DFT results

Task: estimate the HSE06 on r2SCAN geometries result for a Ga atom (bonded to 5 O; to 4 O without the defect; 2.49 Å from the defect) at interstitial H (charge +1; as a hydroxyl; nearest metals Zn at 2.5 Å, Ga at 2.5 Å, Ga at 2.5 Å, Ga at 2.6 Å and Zn at 2.8 Å) in a-Ga-Zn-O (cation ratio Ga:Zn = 1:1) (remark: such values missed their lab check; a learned potential made the glass; includes a lasting rearrangement of the glass).
Answer: ⁷¹Ga quadrupole coupling C_Q (eQV_zz/h) 24.8 MHz

Q: What does r²SCAN give for a Ga atom (with a share of the trapped electrons; neighbours O at 1.88, 1.97 and 1.99 Å; nearest metal Ga at 2.63 Å; 1.53 Å from the defect) at an O vacancy (charge 0; the missing O was bonded to 3 Ga; nearest metals Ga at 1.5 Å, Ga at 1.7 Å, Ga at 1.9 Å, Ga at 3.6 Å and Ga at 3.6 Å) in a-In-Ga-O (cation ratio In:Ga = 1:5) (remark: such values missed their lab check; a learned potential made the glass)?
A: The ⁷¹Ga quadrupole coupling C_Q (eQV_zz/h) is -25.0 MHz and the EFG tensor asymmetry is 0.39.

Q: What does HSE06 on r2SCAN geometries give for a Ga atom (bonded to 5 O; 3.73 Å from the defect) at interstitial H (charge -1; as H on metal; nearest metals Ga at 1.6 Å, Zn at 2.7 Å, Ga at 3.1 Å, Ga at 3.2 Å and Zn at 3.3 Å) in amorphous In-Ga-Zn oxide (In:Ga:Zn = 1:4:1) (remark: such values missed their lab check; a learned potential made the glass; usually not the lowest form at this charge)?
A: The ⁷¹Ga quadrupole coupling C_Q (eQV_zz/h) is 16.8 MHz.

Q: What does r²SCAN give for a Ga atom (neighbours O at 1.83, 1.87 and 1.88 Å; H at 1.58 Å; nearest metal In at 3.04 Å; 1.58 Å from the defect) at an O vacancy holding one H (charge -1; as H on metal; the missing O was bonded to 1 Ga and 3 Zn; nearest metals Zn at 1.7 Å, Ga at 2.1 Å, Zn at 2.5 Å, Zn at 2.8 Å and In at 2.8 Å) in amorphous In-Ga-Zn oxide (In:Ga:Zn = 2:1:2) (remark: such values missed their lab check; a learned potential made the glass; it may ionize in a larger cell; metals trap two of the electrons, and in HSE06 such forms are almost never as stable as charge +1)?
A: The ⁷¹Ga quadrupole coupling C_Q (eQV_zz/h) is 19.1 MHz and the EFG tensor asymmetry is 0.79.

Q: What does r2SCAN with semicore states give for a Ga atom (bonded to 4 O at 1.81 to 1.87 Å) (the 2nd highest in coupling of 3 such) in a-Ga-Zn-O (cation ratio Ga:Zn = 5:1) (defect-free, quenched sample 5) (remark: such values missed their lab check; a learned potential made the glass; the sign means little, as η is near 1)?
A: The ⁷¹Ga quadrupole coupling C_Q (eQV_zz/h) is -7.7 MHz.

Task: estimate the LAK on r2SCAN geometries result for a Ga atom (bonded to 5 O; 3.12 Å from the defect) at interstitial H (charge -1; as H on metal; nearest metals Ga at 1.6 Å, In at 2.1 Å, Ga at 2.8 Å, Ga at 2.8 Å and Ga at 2.8 Å) in a-In-Ga-O (cation ratio In:Ga = 1:2) (remark: such values missed their lab check; a learned potential made the glass; usually not the lowest form at this charge).
Answer: ⁷¹Ga quadrupole coupling C_Q (eQV_zz/h) 10.9 MHz

Q: What does LAK on r2SCAN geometries give for a Ga atom (neighbours O at 1.86, 1.89, 1.97 and 2.16 Å; H at 1.65 Å; nearest metal In at 2.90 Å; 1.65 Å from the defect) at an O vacancy holding two H (charge 0; as two H on metals; the missing O was bonded to 2 In and 2 Ga; nearest metals Ga at 2.2 Å, Ga at 2.2 Å, In at 2.3 Å, In at 2.8 Å and In at 3.4 Å) in a-In-Ga-O (cation ratio In:Ga = 1:1) (remark: such values missed their lab check; a learned potential made the glass)?
A: The ⁷¹Ga quadrupole coupling C_Q (eQV_zz/h) is -23.5 MHz and the EFG tensor asymmetry is 0.71.

Task: estimate the LAK on r2SCAN geometries result for a Ga atom (bonded to 5 O; 3.97 Å from the defect) at an O vacancy holding one H (charge -1; as H on metal; the missing O was bonded to 3 In; nearest metals In at 1.8 Å, In at 2.3 Å, In at 2.5 Å, Zn at 2.9 Å and Ga at 3.0 Å) in amorphous In-Ga-Zn-O (In:Ga:Zn = 2:3:1) (remark: such values missed their lab check; a learned potential made the glass; metals trap two of the electrons, and in HSE06 such forms are almost never as stable as charge +1).
Answer: ⁷¹Ga quadrupole coupling C_Q (eQV_zz/h) -8.9 MHz

Task: estimate the r²SCAN result for a Ga atom (bonded to 5 O; to 4 O without the defect; 3.47 Å from the defect) at an O vacancy (charge +2; the missing O was bonded to 2 In, 1 Ga and 1 Zn; nearest metals Ga at 2.1 Å, In at 2.3 Å, Zn at 2.6 Å, In at 3.1 Å and Zn at 3.3 Å) in amorphous In-Ga-Zn-O (In:Ga:Zn = 1:2:1) (remark: such values missed their lab check; a learned potential made the glass).
Answer: ⁷¹Ga quadrupole coupling C_Q (eQV_zz/h) 14.0 MHz and EFG tensor asymmetry 0.60

Q: What does r2SCAN with semicore states give for a Ga atom (bonded to 4 O at 1.78 to 1.93 Å) in amorphous-phase Ga₂O₃ (defect-free, quenched sample 7) (remark: such values missed their lab check; a learned potential made the glass)?
A: The ⁷¹Ga quadrupole coupling C_Q (eQV_zz/h) is 27.0 MHz.

Task: estimate the LAK on r2SCAN geometries result for a Ga atom (bonded to 5 O at 1.79 to 2.27 Å) in amorphous In-Ga-Zn-O (In:Ga:Zn = 1:3:6) (defect-free, quenched sample 5) (remark: such values missed their lab check; a learned potential made the glass; the sign means little, as η is near 1).
Answer: ⁷¹Ga quadrupole coupling C_Q (eQV_zz/h) 28.3 MHz

Task: estimate the LAK on r2SCAN geometries result for a Ga atom (bonded to 4 O; to 5 O without the defect; 2.50 Å from the defect) at an O vacancy holding one H (charge +1; as H on metal; the missing O was bonded to 3 Ga; nearest metals Ga at 1.8 Å, Ga at 1.9 Å, Ga at 2.5 Å, Zn at 3.4 Å and Zn at 3.6 Å) in amorphous Ga-Zn oxide (Ga:Zn = 1:2) (remark: such values missed their lab check; a learned potential made the glass; includes a lasting rearrangement of the glass; the sign means little, as η is near 1).
Answer: ⁷¹Ga quadrupole coupling C_Q (eQV_zz/h) -20.0 MHz